Relaxed structures from a DFT study of the reaction O-H* + O-SiH2I* → (O)2SiH2* + HI (later ligand exchange; following O-H* + SiH2I2 → O-SiH2I* + HI; the grafted Si is bonded to one O of the surface) on amorphous InGaZnO4 with 6.9 OH per nm²

They can include metastable forms and reference structures, such as a clean host or a free molecule. Learned potentials proposed many of the starting structures, and made any amorphous part.

A slab (Ga12H14In12O55SiZn12), relaxed in r2SCAN+rVV10 with the first 49 atoms held:
106
Lattice="10.829 0 0 0.3179 10.7511 0 0 0 27.5" pbc="T T F"
H 6.159 1.301 6.038
H 9.985 6.903 6
O 6.706 1.677 6.732
H 1.831 8.44 6.737
O 10.09 6.826 6.95
O 8.868 9.608 7.05
H 6.772 5.285 7.134
O 2.513 8.651 7.381
H 3.297 10.146 7.561
Zn 3.717 7.121 7.902
Zn 6.086 3.032 8.03
O 6.423 4.947 7.963
O 2.601 5.678 8.016
In 7.698 0.346 8.124
Zn 0.766 6.134 8.088
Ga 9.493 8.29 8.071
O 3.888 10.652 8.162
O 5.386 7.717 8.442
O 4.489 2.702 9.114
O 0.259 7.92 9.051
O 1.716 3.176 9.243
Zn 1.709 9.127 9.236
Ga 4.83 9.322 9.173
O 7.258 2.042 9.269
In 2.622 1.39 9.402
H 9.552 5.044 9.396
O 10.501 5.272 9.447
O 6.345 10.305 9.376
O 8.415 7.617 9.45
In 3.377 4.463 9.578
In 6.727 6.307 9.645
O 9.246 10.389 9.787
O 0.994 0.127 9.881
O 3.435 8.629 10.243
In 5.629 1.426 10.6
O 8.09 4.944 10.619
O 4.987 5.459 10.582
Ga 10.218 0.599 10.681
O 9.913 2.411 10.734
Zn 8.079 2.971 10.749
In 10.23 7.105 10.838
In 7.68 9.351 10.783
In 0.573 3.853 10.89
O 3.678 0.929 11.12
O 2.184 5.177 11.183
Zn 4.381 7.154 11.381
O 6.287 7.765 11.385
O 6.467 2.804 11.964
Zn 2.419 8.977 11.968
O 0.571 8.492 11.888
O 6.6 0.085 11.967
O 1.534 2.366 12.121
O 10.405 5.541 12.214
Zn 5.678 4.572 12.291
Ga 8.685 4.977 12.434
O 8.781 8.317 12.445
O 9.977 0.336 12.527
Ga 2.887 1.204 12.862
O 3.304 7.324 12.918
Ga 7.129 7.539 13.065
Ga 10.297 9.333 13.094
O 8.912 3.3 13.188
O 7.191 5.716 13.216
In 2.31 5.428 13.284
O 3.009 10.122 13.318
In 10.753 2.177 13.453
In 6.525 1.246 13.608
O 4.262 4.606 13.655
O 4.442 1.654 13.874
O 6.017 8.519 14.113
Zn 4.11 8.65 14.12
O 1.642 1.361 14.465
O 0.963 4.09 14.533
Ga 4.731 3.242 14.765
O 10.827 9.604 14.847
O 1.371 6.601 14.883
O 6.596 2.938 15
Ga 8.392 3.358 14.991
O 7.388 0.02 15.091
Zn 1.899 10.307 15.189
O 9.715 2.101 15.425
H 1.899 7.251 15.371
O 9.114 4.936 15.534
O 8.329 7.949 15.557
Ga 6.953 9.167 15.57
Zn 9.192 0.308 15.737
Ga 0.198 5.361 15.764
O 3.27 9.008 15.876
In 1.509 2.571 16.109
O 3.614 3.207 16.269
Zn 10.227 8.437 16.278
Ga 8.45 6.364 16.517
H 4.029 0.327 16.899
H 3.729 3.943 16.881
O 10.276 6.675 16.95
O 5.785 9.005 16.949
O 1.323 0.69 17.017
Si 4.27 9.6 17.061
O 0.95 4.284 17.196
O 9.93 10.068 17.368
H 0.529 0.457 17.519
O 7.04 5.984 17.54
H 6.493 6.775 17.633
H 0.487 4.329 18.037
H 9.271 10.015 18.066
H 3.722 9.218 18.384

A slab (Ga12H14In12O55SiZn12), relaxed in r2SCAN+rVV10 with the first 49 atoms held:
106
Lattice="10.829 0 0 0.3179 10.7511 0 0 0 27.5" pbc="T T F"
H 6.159 1.301 6.038
H 9.985 6.903 6
O 6.706 1.677 6.732
H 1.831 8.44 6.737
O 10.09 6.826 6.95
O 8.868 9.608 7.05
H 6.772 5.285 7.134
O 2.513 8.651 7.381
H 3.297 10.146 7.561
Zn 3.717 7.121 7.902
Zn 6.086 3.032 8.03
O 6.423 4.947 7.963
O 2.601 5.678 8.016
In 7.698 0.346 8.124
Zn 0.766 6.134 8.088
Ga 9.493 8.29 8.071
O 3.888 10.652 8.162
O 5.386 7.717 8.442
O 4.489 2.702 9.114
O 0.259 7.92 9.051
O 1.716 3.176 9.243
Zn 1.709 9.127 9.236
Ga 4.83 9.322 9.173
O 7.258 2.042 9.269
In 2.622 1.39 9.402
H 9.552 5.044 9.396
O 10.501 5.272 9.447
O 6.345 10.305 9.376
O 8.415 7.617 9.45
In 3.377 4.463 9.578
In 6.727 6.307 9.645
O 9.246 10.389 9.787
O 0.994 0.127 9.881
O 3.435 8.629 10.243
In 5.629 1.426 10.6
O 8.09 4.944 10.619
O 4.987 5.459 10.582
Ga 10.218 0.599 10.681
O 9.913 2.411 10.734
Zn 8.079 2.971 10.749
In 10.23 7.105 10.838
In 7.68 9.351 10.783
In 0.573 3.853 10.89
O 3.678 0.929 11.12
O 2.184 5.177 11.183
Zn 4.381 7.154 11.381
O 6.287 7.765 11.385
O 6.467 2.804 11.964
Zn 2.419 8.977 11.968
O 0.563 8.503 11.889
O 6.585 0.076 11.972
O 1.538 2.363 12.117
O 10.404 5.54 12.21
Zn 5.679 4.572 12.29
Ga 8.686 4.976 12.437
O 9.973 0.337 12.528
O 8.77 8.317 12.476
Ga 2.894 1.202 12.867
O 3.3 7.321 12.902
Ga 7.112 7.535 13.059
Ga 10.296 9.336 13.11
O 8.912 3.296 13.189
O 7.19 5.714 13.212
In 2.318 5.423 13.28
O 3.033 10.114 13.325
In 10.755 2.177 13.45
In 6.546 1.259 13.604
O 4.271 4.61 13.657
O 4.453 1.659 13.875
Zn 4.118 8.646 14.094
O 6.021 8.455 14.179
O 1.636 1.341 14.455
O 0.978 4.084 14.52
Ga 4.747 3.246 14.765
O 1.361 6.604 14.84
O 10.814 9.594 14.867
O 6.613 2.948 14.999
Ga 8.408 3.385 14.999
O 7.428 0.011 15.053
Zn 1.918 10.297 15.223
H 1.878 7.292 15.293
O 9.731 2.125 15.436
O 9.132 4.989 15.481
Ga 6.9 9.232 15.617
Zn 9.213 0.322 15.739
Ga 0.213 5.378 15.74
O 3.137 8.819 15.82
O 8.251 8.014 15.85
In 1.518 2.578 16.089
O 3.627 3.197 16.266
Zn 10.207 8.469 16.349
Ga 8.48 6.341 16.594
H 3.735 3.932 16.88
O 5.594 9.429 16.856
O 1.416 0.693 17.001
O 10.31 6.68 16.959
Si 4.162 8.717 17.111
O 0.957 4.291 17.173
H 4.381 7.246 17.329
O 10.004 10.138 17.397
H 0.648 0.446 17.536
O 7.185 5.668 17.623
H 6.51 6.322 17.831
H 0.497 4.343 18.015
H 9.354 10.109 18.105
H 3.522 9.31 18.305
